RbBa₂TaO₅ (Immm), -1.6% biaxial strain parallel to (010)
functional: r2SCAN+D3(BJ)
total (electronic + ionic) dielectric constant: 21.4

Sr₂LuBiO₆ (C2/m)
functional: r²SCAN
total (electronic + ionic) dielectric constant: 22.5

ordered Mg₀.₇₅Zn₀.₂₅Se (R-3m)
functional: GGA-PBEsol
remark: doubtful
total (electronic + ionic) dielectric constant: 26.1

K₆B₂AsP₃ (P1)
functional: GGA-PBEsol
total (electronic + ionic) dielectric constant: 9.6

Sr₂P₂O₇ (C2/m)
functional: r²SCAN
total (electronic + ionic) dielectric constant: 7.8
measured: Sr2P2O7 (α, Pnma): static permittivity 7.1 (ceramic, microwave frequency)

BeZn₂S₃ (P3m1), pressure: 1 GPa
functional: GGA-PBEsol
total (electronic + ionic) dielectric constant: 8.5

Mg2KInS4 (I-42m), on the lattice of Mg2AgInS4
functional: r2SCAN+D4
total (electronic + ionic) dielectric constant: 6.0

RbLiZrF6 (P312)
functional: GGA-PBEsol
total (electronic + ionic) dielectric constant: 6.2

MgZn₅O₆ (P-3m1), pressure: 12 GPa
functional: r2SCAN+D3(BJ)-ATM
total (electronic + ionic) dielectric constant: 15.6

Ca₄SeS₂Te (Pmmm)
functional: GGA-PBEsol
total (electronic + ionic) dielectric constant: 15.0

Mg4Si3GeN8 (P1)
functional: r²SCAN
total (electronic + ionic) dielectric constant: 8.4

Ca3Al2Te6 (R3), -3% biaxial strain in the (0001) plane, other dimensions held
functional: GGA-PBEsol
remark: doubtful
total (electronic + ionic) dielectric constant: 13.4

Ba4BiAs3O10 (P1)
functional: GGA-PBEsol
total (electronic + ionic) dielectric constant: 18.2

KCa2InCl6 (R3)
functional: GGA-PBEsol
total (electronic + ionic) dielectric constant: 10.4

Ba2MgCdZn2Se6 (C2/m), +1.6% biaxial strain in the (010) plane
functional: GGA-PBEsol
total (electronic + ionic) dielectric constant: 16.6

KTe (Pbam)
functional: r²SCAN
remark: doubtful
total (electronic + ionic) dielectric constant: 11.2